P on the Ge site (PGe) in trigonal C1 Ge1 Si2 in #156 (1 of 9 replaced) was studied in LAK (remark: doubtful: it includes the strain energy of another functional's geometry), where its substitution energy equals -0.84 eV.